Within DFT-r2SCAN, TaVIr10 (Imm2) ((001) plane strained biaxially by +1.2%) is found to have a maximum first-shell bond length around tantalum of 2.818 Å and a perpendicular strain ε⊥ along the (001) normal of -0.912 %.
Ta5Ru (Cmmm) was studied in DFT-r2SCAN, where its maximum first-shell bond length around tantalum equals 3.332 Å.
Ta6Te3S (Amm2) (at p = 2 GPa) was studied in r²SCAN+D3(BJ), where its maximum first-shell bond length around tantalum equals 3.402 Å and its volumetric change equals -3.188 %.
Zr2CrWTa4C8 (P-1) was studied in DFT-r2SCAN, where its maximum first-shell bond length around tantalum equals 2.300 Å.
TaNb3Co4P4 (Pm) (at p = 3 GPa) was studied in DFT-r2SCAN, where its maximum first-shell bond length around tantalum equals 2.981 Å and its volumetric change equals -1.121 %.
NiTaNb2W4 (C2/m) ((001) plane strained biaxially by -1%) was studied in DFT-r2SCAN, where its maximum first-shell bond length around tantalum equals 2.769 Å and its perpendicular strain ε⊥ along the (001) normal equals 0.962 %.